Computed values

| crystal | space group | system | functional | remark | WF [eV] | experiment |
|---|---|---|---|---|---|---|
| CaB6 | Pm-3m | (110) surface, 8.8 Å film | DFT-PBEsol | - | 5.1 | CaB6 (Pm-3m): work function = 2.86 eV (Richardson constant 2.6 A/cm2K2) |
| PtNiSi2 | Pmc21 | (110) surface, 9.0 Å film | DFT-PBE | - | 4.8 | - |
| SbTe2I(001) | Pmma | 5.7 Å film | DFT-PBEsol | - | 5.2 | - |
| Heusler Co2MnSi(110) | - | 5.9 Å film | DFT (LDA) | - | 4.7 | - |
| TiMoSi2(010) | P21/m | 4.0 Å film | DFT (LDA) | - | 4.5 | - |
| TaS2 | - | 2D sheet | DFT-HSE06 | doubtful: this k-mesh is coarse for a metal | 6.0 | - |
| Sc | - | (111)-oriented film, about 8 Å thick, with Zr for the outermost Sc | MS2 | - | 4.3 | - |
| Al(111) | Fm-3m | 14.0 Å film | DFT-PBE | - | 4.0 | work function = 4.3 eV (single crystal, (111) face) |
| TiSi | - | (010)-oriented film, about 8 Å thick, with Hf for the outermost Ti | DFT-PBE | - | 3.5 | - |
| L10 MnGa(110) | - | 3.8 Å film | DFT-PBE | - | 4.4 | - |
| TaAl3 | - | (100)-oriented film, about 8 Å thick | DFT-PBE | - | 4.4 | - |
| TiAlC2(10-10) | R-3m | 5.3 Å film | DFT (LDA) | - | 4.0 | - |